DFT results

| Crystal | Space group | System | Theory | Atomic volume [A^3/atom] |
|---|---|---|---|---|
| CuHg2AlTe4 | #31 | -1% uniaxial strain along [100] | PET-OMAD-S+D3(BJ) (machine-learned potential) | 29.3 |
| stannite copper cadmium germanium selenide | - | -1.5% biaxial strain in the (100) plane | PBEsol+D3(BJ) | 22.1 |